Computed values

Task: estimate the PBEsol result for orthorhombic copper nickel indium antimonide (Cu3Ni3In2Sb2) (Pmm2, #25) (in the unit cell of Pd3Ni3In2Sb2).
Answer: average DOS within approximately ±0.2 eV of the Fermi level 0.390 states/eV per atom

Task: estimate the rSCAN result for cubic Ta (Im-3m, #229).
Answer: average DOS within approximately ±0.2 eV of the Fermi level 1.264 states/eV per atom and average Fermi velocity 6.154 10⁵ m/s

Task: estimate the PBE result for monoclinic hafnium tungsten tantalum silicide (HfWTa2Si4) (Pm, #6).
Answer: average DOS within approximately ±0.2 eV of the Fermi level 0.480 states/eV per atom

Q: What does PBEsol give for LiGe2C4 (Amm2)?
A: The average DOS within approximately ±0.2 eV of the Fermi level is 0.306 states/eV per atom.

Task: estimate the r2SCAN result for tetragonal titanium niobium nitride (TiNbN2) (P4/mmm, #123) ((110) in-plane biaxial strain of +0.8%).
Answer: average DOS within approximately ±0.2 eV of the Fermi level 0.479 states/eV per atom, ΔE vs. the undeformed cell 2.714 meV/atom and mean in-plane normal stress in the tension-positive convention 5.690 GPa

Task: estimate the PBEsol result for MgPd2Sn2 (P4/nmm) (on the lattice of EuPd2Sn2) (remark: doubtful).
Answer: average DOS within approximately ±0.2 eV of the Fermi level 0.422 states/eV per atom

Q: What does LDA give for L21-AlNi2Ti?
A: The average DOS within approximately ±0.2 eV of the Fermi level is 0.846 states/eV per atom, the average Fermi velocity is 3.080 10⁵ m/s, the Voigt–Reuss–Hill shear modulus is 73.75 GPa, the Hill Young's modulus E_H is 196.4 GPa, the elastic constant C11 is 250.5 GPa and the elastic constant C12 is 166.4 GPa.
When AlNi2Ti (phase not stated) is measured, the Young's modulus is 262.3 GPa (reaction phase in brazed joint, nanoindentation).

Q: What does PBE+D3(BJ) give for orthorhombic barium cadmium selenide (BaCd2Se3) (Cmmm, #65) (at p = 2 GPa)?
A: The average DOS within approximately ±0.2 eV of the Fermi level is 0.197 states/eV per atom.

Q: What does WC give for BaSrRu2O6 (P4/mmm) (-4.5% biaxial strain in the (001) plane)?
A: The average DOS within approximately ±0.2 eV of the Fermi level is 0.705 states/eV per atom.

Q: What does PBEsol give for Cu2NCl (C2) (remark: doubtful)?
A: The average DOS within approximately ±0.2 eV of the Fermi level is 0.202 states/eV per atom.

Q: What does PBE+D3(BJ) give for 1T-PtSe2 (P-3m1) (+2.4% biaxial strain in the (0001) plane, other dimensions held)?
A: The average DOS within approximately ±0.2 eV of the Fermi level is 0.258 states/eV per atom, the ΔE vs. the undeformed cell is 16.34 meV/atom and the mean in-plane normal stress in the tension-positive convention is 5.443 GPa.

Task: estimate the PBE result for a sheet of rhenium molybdenum sulfide (ReMoS4) (uniaxially strained in-plane by +1.6%, normal to a shortest lattice vector, remaining dimensions unchanged).
Answer: average DOS within approximately ±0.2 eV of the Fermi level 0.498 states/eV per atom

Q: What does PBEsol give for cubic potassium sodium tungsten chloride (KNaWCl6) (F-43m, #216)?
A: The average DOS within approximately ±0.2 eV of the Fermi level is 0.998 states/eV per atom.

Q: What does LAK give for trigonal tantalum niobium nitride (TaNbN2) (P3m1, #156)?
A: The average DOS within approximately ±0.2 eV of the Fermi level is 0.219 states/eV per atom.

Q: What does PBEsol give for tetragonal barium zirconium ruthenium oxide (Ba2ZrRuO6) (P4/mmm, #123)?
A: The average DOS within approximately ±0.2 eV of the Fermi level is 0.355 states/eV per atom, the degree of spin polarisation around E_F is -0.66 % and the highest spin magnetic moment among all atomic sites is 1.211 μB.

Task: estimate the RPBE result for tetragonal ScCsBr2Cl (P4/mmm, #123).
Answer: average DOS within approximately ±0.2 eV of the Fermi level 0.774 states/eV per atom

Q: What does PBEsol give for hexagonal palladium germanide (Pd2Ge) (P6_3/mmc, #194) (at p = 15 GPa)?
A: The average DOS within approximately ±0.2 eV of the Fermi level is 0.447 states/eV per atom.

Task: estimate the PBE+D3(BJ) result for trigonal platinum antimonide (PtSb2) (P-3m1, #164).
Answer: average DOS within approximately ±0.2 eV of the Fermi level 0.508 states/eV per atom and average Fermi velocity 9.995 10⁵ m/s

Task: estimate the r2SCAN result for cubic scandium tin nitride (ScSn3N4) (Pm-3m, #221).
Answer: average DOS within approximately ±0.2 eV of the Fermi level 0.347 states/eV per atom

Q: What does r2SCAN give for beta-SrSi2 ([001] axis strained uniaxially by +2.4%)?
A: The average DOS within approximately ±0.2 eV of the Fermi level is 0.284 states/eV per atom, the ΔE vs. the undeformed cell is 5.433 meV/atom and the stress along the uniaxial loading direction (positive for tension) is 3.257 GPa.

Q: What does PBE give for Co6ZnGeC2 (P4/mmm) (+0.8% biaxial strain in the (001) plane) (remark: doubtful)?
A: The average DOS within approximately ±0.2 eV of the Fermi level is 0.580 states/eV per atom.

Task: estimate the PBEsol result for hexagonal lanthanum ruthenium silicide (LaRu3Si2) (P6/mmm, #191) ((0001) in-plane biaxial strain of -2.4%) (remark: doubtful).
Answer: average DOS within approximately ±0.2 eV of the Fermi level 0.959 states/eV per atom

Q: What does PBE give for rock-salt TiC (Fm-3m)?
A: The average DOS within approximately ±0.2 eV of the Fermi level is 0.149 states/eV per atom, the Voigt–Reuss–Hill shear modulus is 180.3 GPa, the Hill Young's modulus E_H is 436.8 GPa, the elastic constant C11 is 516.1 GPa, the elastic constant C12 is 120.2 GPa and the elastic constant C44 is 169.4 GPa.
When it is measured, the shear modulus is 188 GPa (isotropic average), the Young's modulus is 450 GPa (fcc), the C11 is 500 GPa (cubic, single crystal, 298 K), the C12 is 113 GPa (cubic, single crystal, 298 K) and the C44 is 178 GPa (halite, single crystal).

Task: estimate the r2SCAN result for orthorhombic titanium tantalum niobium carbide (TiTa2NbC4) (Cmmm, #65) (+1.6% (001) biaxial strain, out-of-plane dimension fixed).
Answer: average DOS within approximately ±0.2 eV of the Fermi level 0.311 states/eV per atom